Ta2NbMoS8 (Pmm2, no. 25), Br_S defect (next to 2 Mo and 1 Ta), site fraction 1/16
functional: LDA
remark: doubtful: it includes the strain energy of another functional's geometry
substitutional energy: -0.22 eV

BeZn3O4 (Pmn21, no. 31), Ag_Zn defect (site 1 of 2), site fraction 1/12
functional: PBEsol
substitutional energy: 3.77 eV